Simulation summary

When the reaction Ni(CH2CHCH)(Cp)* → Ni(Cp)* + CH2CHCH* on Ni(111) is calculated with optB88-vdW//rev-vdW-DF2 (remark: the same calculation in rev-vdW-DF2 missed its lab check), the transition-state energy relative to the adsorbed reactant is 0.19 eV. When the elementary step CH2C(CH2)CHO* + * → CH2C(CH2)CO* + H* on Ru(0001) is calculated with r²SCAN+rVV10//rev-vdW-DF2 (remark: the same calculation in rev-vdW-DF2 missed its lab check), the transition-state energy relative to the adsorbed reactant is 0.27 eV. When O2_ad → 2 O_ad on Ir(111) is calculated with RPBE//rev-vdW-DF2, the transition-state energy relative to the adsorbed reactant is 0.13 eV and the apparent activation energy relative to the gas-phase reactant is -0.73 eV. We ran optB88-vdW//rev-vdW-DF2 on the reaction CH3C(CH2)CH3* → CH3C(CH)CH3* + H* on Al-terminated γ-TiAl(110) (remark: the same calculation in rev-vdW-DF2 missed its lab check) and found that its transition-state energy relative to the adsorbed reactant is 0.92 eV and its apparent activation energy relative to the gas-phase reactant is 0.34 eV.